Computed values

Within r²SCAN, InSr₈Zn₂ [C2/m, #12] is found to have a magnitude of C_Q(In) of 32.1 MHz and a max. NQR freq. (In) of 5.30 MHz.

Within r²SCAN, AuNb [Cmme, #67] is found to have a magnitude of C_Q(Au) of 60.7 MHz and a max. NQR freq. (Au) of 30.6 MHz.

Within r²SCAN, GdGeOs₂Si [I4mm, #107] is found to have a magnitude of C_Q(Os) of 344 MHz and a max. NQR freq. (Os) of 181 MHz.

Cu2Au3Zn3 [P-62m] was studied in r²SCAN, where its magnitude of C_Q(Au) equals 247 MHz and its max. NQR freq. (Au) equals 130 MHz.

O₆OsPbTl₂ [R3̄, #148] was studied in r²SCAN, where its magnitude of C_Q(Os) equals 31.8 MHz and its max. NQR freq. (Os) equals 15.9 MHz.

Al₂AuZr [Cmcm, #63] was studied in r²SCAN, where its magnitude of C_Q(Au) equals 277 MHz and its max. NQR freq. (Au) equals 151 MHz.

Within r²SCAN, AuBa₂Ge₃Mg₄ [P4̄m2, #115] is found to have a magnitude of C_Q(Au) of 455 MHz and a max. NQR freq. (Au) of 228 MHz.

Ir₃LaSi₂ [P6/mmm, #191] was studied in r²SCAN, where its magnitude of C_Q(Ir) equals 197 MHz and its max. NQR freq. (Ir) equals 105 MHz.